Computed values

one additional F atom incorporated in an amorphous Ru37Ta37N26 matrix, averaged over supercells, no ZPE correction
functional: RPBE on rescaled r²SCAN geometries
remark: not checked against measurements; a most stable site has a host atom moved to another place, and a lower one may have been missed; a learned potential made the glass
ΔE_sol per atom from F2(g) at the lowest-energy site: -2.72 eV

polar Pca2₁ ZrO2 containing Lu on 6.25% of cation sites together with compensating O-site vacancies on 1.56% of O sites, (001) film, 0% biaxial strain, one Zr30Lu2O63 SQS, lowest-barrier unconstrained switching path found, 32 f.u.
functional: DFT-r2SCAN
remark: not checked against measurements
activation barrier for ferroelectric switching: 28.6 meV per formula unit

Al0.75Sc0.25N:O in the held-flat layered hexagonal structure, O on 6.25% of anion sites, compensating cation vacancies on 2.08% of cation sites, epitaxial constraint: wurtzite-phase (0001), biaxial strain 0%, single quasirandom configuration, Al35Sc12N45O3
functional: HSE06 on r²SCAN+rVV10 geometries
remark: not checked against measurements
energy above the wurtzite film: 283.8 meV per formula unit

4H-SiC (P63mc), O on C's site next to Sc on Si's site, 4H polytype, charge +1, on the C site with 4 Si at 1.88 to 1.90 Å and the Si site with 4 C at 1.88 to 1.89 Å, atom: C with 3 Si at 1.83 Å and 1 Sc at 2.09 Å, 2.1 Å from the defect
functional: HSE06 ΔSCF on r²SCAN geometries
remark: such values missed their lab check
carbon 1s core-electron binding energy minus its value at the same site in the defect-free lattice: -0.62 eV
C 1s core-level shift with respect to the site-averaged pristine bulk value: -0.65 eV

F-covered monoclinic HfO2(-111), 18.3 F atoms/nm², reaction Hf* + 4 F* + 4 HBr(g) → Hf vacancy + HfBr4(g) + 4 HF(g) at a top Hf atom (originally bonded to 6 F; already out on the surface, 6.3 Å from its lattice site), rebuilt surface, 1.31 nm² simulation cell
functional: ωB97M-V//r²SCAN+rVV10
remark: r2SCAN+rVV10 missed its lab check on which materials etch; the surface has many rebuilt forms, and lower ones may exist; the surface is metastable, as it has a lower form
net reaction energy per atom removed: 3.36 eV

monoclinic ZrO2 (P21/c, #14), germanium-niobium pair (Ge_{Zr}–Nb_{Zr}), charge -2, spin 1/2, about C1 symmetry, nucleus: O with 3 Zr at 2.12 to 2.31 Å, 1 Nb at 2.18 Å and 1 O at 2.42 Å, 2.18 Å from the atom with the most spin
functional: DFT-HSE06
oxygen-17 hyperfine interaction tensor eigenvalue closest to zero: 3.01 MHz
intermediate-magnitude principal value of the ¹⁷O hyperfine tensor: 4.89 MHz
¹⁷O HFC principal value Aii (greatest in magnitude): -7.05 MHz
core correction A1c to the ¹⁷O Fermi-contact hyperfine coupling: 1.44 MHz

amorphous In-Ga-Zn oxide (In:Ga:Zn = 2:3:1), Ga atom (bonded to 4 O; 3.55 Å from the defect) at an O vacancy holding one H (charge +1; as H on metal; the missing O was bonded to 2 Ga and 1 Zn; nearest metals Ga at 1.7 Å, Zn at 2.2 Å, Ga at 2.2 Å, Zn at 2.8 Å and Ga at 3.2 Å)
functional: DFT-r2SCAN
remark: not checked against measurements; a learned potential made the glass; includes a lasting rearrangement of the glass; without the cell's charged background, about 0.2 eV higher per unit of positive charge; with the core hole its sign may differ
initial-state Ga 1s core-level shift (CLS) from the mean Ga binding energy in the defect-free film: 0.63 eV
initial-state contribution to the Ga 1s binding energy shift, referenced to the same atom with no defect present: 0.56 eV

rhombohedral BaTiO3, substitutional tin on the titanium site
functional: DD-RSH-CAM
remark: this charge state isn't settled
nearest-neighbour distance dNN of Sn (neighbour: O), charge +2: 1.94 Å
Sn dopant offset from the lattice site at q = +2: 0.18 Å
nearest-neighbour distance dNN of Sn (neighbour: O), charge +1: 2.05 Å
Sn dopant offset from the lattice site at q = +1: 0.13 Å
nearest-neighbour distance dNN of Sn (neighbour: O), charge 0: 2.04 Å
Sn dopant offset from the lattice site at q = 0: 0.13 Å

a single Fe adatom at a close-packed step of Nb(110)
functional: transition-state theory on r²SCAN+rVV10 with PBEsol's prefactor
remark: this method missed its lab check on barriers; the adatom is metastable, as it's lower once it enters or rearranges the surface; the slab's magnetism may be an artefact; the prefactor is assumed, and may be tenfold off
rate constant k(25 °C) per path for descent of the step by the exchange mechanism: 1.5e+06 s⁻¹
rate constant k(100 °C) per path for descent of the step by the exchange mechanism: 2.6e+07 s⁻¹
rate constant k(250 °C) per path for descent of the step by the exchange mechanism: 6.5e+08 s⁻¹
rate constant k(400 °C) per path for descent of the step by the exchange mechanism: 3.8e+09 s⁻¹

CH3C(O)CHCCH2 adsorbed on Si-terminated PtSi(011) (axes b < a < c) precovered with 15.8 Si per nm², simulation cell of 1.58 nm² in the surface plane
functional: optB88-vdW//rev-vdW-DF2
remark: the same calculation in rev-vdW-DF2 missed its lab check on clean surfaces; the surface itself rearranges; the search may have missed a lower arrangement of the layer
adsorbate binding energy (negative = attractive): -3.22 eV
shift in adsorption energy vs. the clean surface (positive if weaker): 0.12 eV

2-QL In2S3 film (α-In2Se3 prototype) with AbBcA–BaCcB stacking and an octahedral–octahedral interface, εxx = εyy = -2%, atomic planes listed from the bottom, A/B/C for anions and a/b/c for cations
functional: DFT (LDA)
remark: not checked against measurements; a layer's own planes slip at some shifts, so it may keep its form only by symmetry
E_VBM − E_vac (top side): -5.429 eV
CBM energy referenced to the top-surface vacuum level: -4.431 eV

OH-terminated α-cristobalite SiO2(101) with 4.9 OH nm⁻² as single silanols, reaction O-Si(OH)(OEt)2* + H2O → O-Si(OH)2(OEt)* + EtOH (co-reactant's ligand exchange; following O-H* + Si(OEt)4 → O-Si(OEt)3* + EtOH and then O-Si(OEt)3* + H2O → O-Si(OH)(OEt)2* + EtOH; the grafted Si is bonded to one O of the surface), periodic cell with a 1.63 nm² cross section
functional: HSE06-D3(BJ)//r²SCAN+rVV10
calculated gap between the highest occupied and lowest unoccupied levels of the unreacted thin slab (surface states included): 6.96 eV
E_HOMO − E_vac of the slab before the reaction step: -8.05 eV
vacuum-referenced LUMO level of the slab prior to the reaction: -1.09 eV
calculated electronic gap of the thin slab model with its surface states in the TS structure: 6.11 eV
calculated post-reaction bandgap of the thin slab with surface states included and any volatile product desorbed: 6.86 eV
slab HOMO energy vs. vacuum after reaction (any gas-phase product removed): -8.04 eV

uncovered (110) face of tungsten, O atom (bonded to S, and to W of the surface) of intact adsorbed MeSO3H, adsorption density 0.88 nm⁻²
functional: r²SCAN+rVV10
remark: at best metastable, as a reacted form is lower
r(O-S): 1.48 Å
distance from adsorbate O to the bonded surface W atom: 2.15 Å
height h above the top non-H atom of the adsorbate-free slab: 2.3 Å

corundum (Al2O3), silicon-vacancy pair (Si_{Al}–V_{Al}), defect charge +1, C3 point symmetry
functional: DFT-r2SCAN
remark: the ground state's spin is unsure
mean separation of the defect's silicon atom from 3 neighbouring oxygen atoms: 1.767 Å
total spin magnetic moment: 3 Bohr magnetons

intermediate of the gas-phase ligand exchange Ir(Me-amd)(CO)2 + AlCl3 → IrCl(CO)2 + Al(Me-amd)Cl2, singlet, with both the old and the new bonds; Me-amd: N,N'-dimethylacetamidinate
functional: ωB97X-D3(BJ)
Ir–N separation for the bond that undergoes scission in the reaction: 2.08 Å
MBO of the Ir–N bond that breaks in the reaction: 0.49
Al–Cl separation for the bond that undergoes scission in the reaction: 2.25 Å
MBO of the Al–Cl bond that breaks in the reaction: 0.78
Ir–Cl separation for the bond created by the reaction: 2.39 Å
Mayer bond order (MBO) of the Ir–Cl bond created during the reaction: 0.44

C (Fd-3m, #227), substitutional cadmium impurity, N↑ − N↓ equivalent to 1 μB at q = -1 and 0 μB at q = -2
functional: HISS
remark: this method missed its lab check
(2-/-) CTL above the VBM: 3.83 eV
(2-/-) CTL below the CBM: 2.19 eV

pseudomorphic Al0.25Ga0.75N on GaN(0001), Ga atom (bonded to 3 N at 1.93 to 1.94 Å; 2.0 Å from the defect's centre; 6.2 Å into the GaN from the interface at the Ga face (0001) of GaN) at an N vacancy (charge +1; 6.2 Å into the GaN from the interface at the N face (000-1) of GaN) in a stack
functional: r²SCAN ΔSCF on HSE06 geometries
remark: atoms' shifts narrowly missed their lab check; one small model of the interface; the alloy is an ordered stand-in
Ga 2p BE shift (reference: mean line position inside defect-free GaN): 0.53 eV

gas-phase protolysis TiH(CH3)Cp2 + H2 → TiH2Cp2 + CH4
functional: r²SCAN-D4//ωB97X-D3(BJ)
remark: the same calculation in ωB97M-V missed its lab check on transition metals' reaction enthalpies
ΔHr(T = 298 K): -37.3 kJ mol⁻¹

rutile GeO2 (P42/mnm), Mo on Ge's site, charge 0, spin 1, about D2h symmetry, nucleus: O with 2 Ge at 1.86 to 1.88 Å and 1 Mo at 1.99 Å, 1.99 Å from the atom with the most spin, mean of 4 alike
functional: DD-PBE0 on HSE06 geometries
isotropic ¹⁷O hyperfine constant A_iso: 1.62 MHz
¹⁷O dipolar hyperfine coupling T (A∥ = a_iso + 2T): -2.31 MHz
e²qQ/h for ¹⁷O: 5.81 MHz
integrated spin magnetization in the atom's Voronoi volume: 0.066 electrons

polar Pca2₁ Hf0.5Zr0.5O2 containing K on 6.25% of cation sites together with compensating O-site vacancies on 4.69% of O sites, zero external stress, one Hf15Zr15K2O61 SQS supercell, one domain, index 1 for the long axis and 3 for the polar axis, pointing along P relative to fluorite
functional: r²SCAN+rVV10
remark: not checked against measurements; a more distorted form of the stress-free polar phase is lower
elastic modulus C44: 81 GPa
elastic modulus C55: 79 GPa
elastic modulus C66: 104 GPa

H interstitial (H_i) near the interface, nitrided SiO2 on 4H-SiC polar faces, 0.3 Å into the a-SiO2 film from interface 2 (C-polar 4H-SiC(000-1) in contact with nitrided SiO2), 1-fold N-coordinated at charge +1, 1-fold C-coordinated at charge -1
functional: DFT-HSE06
remark: one site in one model; its rebonding leaves an atom further out short of a bond
net spin moment, q = 0: 1 Bohr magnetons
shortest interatomic distance from the H atom to a bonded neighbour, C, charge state 0: 1.095 Å
intrinsic atomic orbital (IAO) partial charge of H in charge state 0: 0.21 e
maximum on-site spin moment from Hirshfeld partitioning, on C, charge state 0: 0.55 Bohr magnetons

indium gallium oxide (amorphous, 1 In per 5 Ga), hydroxyl's O at interstitial H (charge -1; with two electrons trapped on metals)
functional: r²SCAN ΔSCF
remark: a learned potential made the glass; some sites may ionize in a larger cell; some sites aren't minima in HSE06; most sites include a lasting rearrangement of the glass; most sites are probably less stable than at charge +1
1-standard-deviation spread of the O 1s XPS chemical shift over 33 sites: 0.49 eV

indium gallium oxide (amorphous, 3 In per 1 Ga), O atom (bonded to 3 In and 1 Ga; 3.46 Å from the defect) at interstitial H (charge -1; as H on metal; nearest metals In at 1.9 Å, In at 1.9 Å, In at 2.4 Å, In at 3.1 Å and In at 3.2 Å)
functional: DFT-r2SCAN
remark: such values missed their lab check; a learned potential made the glass; usually not the lowest form at this charge; the sign means little, as η is near 1
NQCC C_Q for ¹⁷O: -0.99 MHz
ηQ: 0.92

Si-H bond cleavage of cluster SiH2(GeH3)-H (SiGe model) by F⁻(aq) with NH4⁺(aq), explicit solvation by 3 extra waters, 1 molar etchant in preassociated form, associative channel
functional: DLPNO-CCSD(T)/CBS//B3LYP-D4 plus ωB97M-V/SMD solvation
remark: this method missed its lab check
ΔG‡(25 °C, largest rise from reactants or any earlier minimum): 103.1 kJ mol⁻¹
per-bond log10 TST rate (rate in s⁻¹) for 1 M preassociated etchant at T = 25 °C: -5.3

InGaZnO4 (P2/m, #10), hafnium-lithium pair (Hf_{In}–Li_{Zn}), Ga and Zn ordered in rows, charge +1, spin 1/2, on the In site with 6 O at a mean 2.19 Å, about C1 symmetry, nucleus: O with 2 Ga at 1.91 to 2.11 Å and 2 Zn at 1.98 to 2.02 Å, 2.67 Å from the atom with the most spin
functional: PBEsol on HSE06 geometries
isotropic ¹⁷O hyperfine constant A_iso: -1.02 MHz
¹⁷O dipolar hyperfine coupling T (A∥ = a_iso + 2T): -6.62 MHz
e²qQ/h for ¹⁷O: -2.06 MHz
integrated spin magnetization in the atom's Voronoi volume: 0.038 electrons

SiO2/Si(001) interface, O atom (bonded to 2 Si at 1.62 to 1.65 Å with an angle of 129°; 1.5 Å from the defect's centre; 1.9 Å into the amorphous SiO2 from the interface) at a regular Si-Si bond with added 2 H (charge 0; 1.2 Å into the amorphous SiO2 from the interface) in a stack
functional: r²SCAN ΔSCF on HSE06 geometries
remark: atoms' shifts narrowly missed their lab check; one small model of the interface
O 1s BE shift (reference: mean peak position inside the amorphous SiO2, defect absent): -0.45 eV

amorphous In-Ga-Zn oxide (In:Ga:Zn = 3:2:1), 13 non-hydroxyl O atoms (those within 4 Å of the defect) at interstitial H (charge +1; as a hydroxyl; nearest metals In at 2.6 Å, In at 2.6 Å, Ga at 2.6 Å, Ga at 2.7 Å and In at 3.0 Å)
functional: DFT-r2SCAN
remark: not checked against measurements; a learned potential made the glass; without the cell's charged background, about 0.2 eV higher per unit of positive charge
mean initial-state O 1s core-level shift (CLS) in binding energy vs. the same atoms without the defect: 0.18 eV

GaN, substitutional manganese on the gallium site, charge +1, spin 3/2, about Cs symmetry, nucleus: Ga with 4 N at 1.93 to 2.00 Å, 3.16 Å from the atom with the most spin, mean of 2 alike
functional: PBEsol on HSE06 geometries
remark: the isotropic part lacks core polarization
isotropic hyperfine parameter a(⁶⁹Ga): 14.9 MHz
anisotropic part (A∥ − a_iso)/2 of the ⁶⁹Ga hyperfine interaction: 1.00 MHz

Ru(0001), with a quarter layer of O in hcp hollows (2×2), band of the Al-C stretch of CH3 bonded to Al (mixed with the rock of CH3 bonded to Al; one mode per cell) at the reacting site after the step AlMe3 → AlMe2* + Me*, 1.0 nm² cell
functional: r²SCAN+rVV10
remark: the product may have lower forms
⟨d⟩ of the stretching bonds: 1.944 Å
Cartesian force constant of the bonded pair projected onto the bond axis: 12.4 eV/Å²
fraction of the band's vibrational character from the assigned motion: 41 %

indium gallium oxide (amorphous, 1 In per 1 Ga), In atom (with a share of the trapped electrons; neighbours O at 2.08, 2.10, 2.12 and 2.19 Å; nearest metal In at 3.00 Å; 1.97 Å from the defect) at an O vacancy (charge 0; the missing O was bonded to 3 In and 1 Ga; nearest metals In at 1.6 Å, In at 2.0 Å, Ga at 2.4 Å, In at 2.4 Å and In at 3.7 Å)
functional: DFT-r2SCAN
remark: not checked against measurements; a learned potential made the glass; with the core hole its sign may differ
initial-state In 1s core-level shift (CLS) from the mean In binding energy in the defect-free film: 0.39 eV
initial-state contribution to the In 1s binding energy shift, referenced to the same atom with no defect present: 0.30 eV

gas-phase dissociation SeMe(NHtBu)⁻ (in loosely held pieces) → Se(NHtBu)⁻ + CH3
functional: ωB97M-V//ωB97X-D3(BJ)
remark: not checked against measurements; the ion is at best metastable
energy change on dissociation at 0 K: 0.84 eV

indium gallium oxide (amorphous, 2 In per 1 Ga), O atom (bonded to 3 In and 1 Ga; 3.89 Å from the defect) at an O vacancy (charge 0; the missing O was bonded to 2 In and 1 Ga; nearest metals In at 1.7 Å, Ga at 1.9 Å, In at 2.4 Å, In at 3.4 Å and In at 3.4 Å)
functional: DFT-r2SCAN
remark: such values missed their lab check; a learned potential made the glass; it may ionize in a larger cell
NQCC C_Q for ¹⁷O: -3.44 MHz
ηQ: 0.69